Calculated properties

Formula & System & Functional & Remark & Result \\
\hline
clean TiN(100) surface & reaction Ru(PhEt)(Et-chd) → Ru(PhEt)* + Et-chd* (Ru(PhEt)(Et-chd) = (1-ethyl-1,4-cyclohexadiene)(ethylbenzene)ruthenium) at a full inhibitor layer of pyridine (bound by pyridine → C5H4N* + ½ H2; 4.5 per nm²), 1.78 nm² cell & optB88-vdW//r2SCAN+rVV10 & not checked against measurements; a structure isn't fully relaxed; a surface atom is drawn up, over an unknown barrier; from a constrained structure, not a true saddle; its electronic state is in doubt & activation barrier from the adsorbed state 6.96 eV \\
surface-fluorinated β-Ga$_2$O$_3$(010), 11.6 F nm⁻² & ligand transfer F* + HBr → Br* + HF, which hands Br to a top Ga atom (originally bonded to 3 F and 2 O), 1.37 nm² cell & HSE06-D3(BJ)//r2SCAN+rVV10 & r2SCAN+rVV10 missed its lab check on barriers; the barrier may be largely the molecule's release from another site; the surface is metastable, as it has a lower form & activation energy from the adsorbed state 0.05 eV; ΔE$_{TS}$ (relative to the separated reactants) -0.62 eV; E$_{TS}$ − E$_{products}$(ads) 1.06 eV; overall activation energy with desorption included, taken as the largest climb from any state to a later one 0.89 eV \\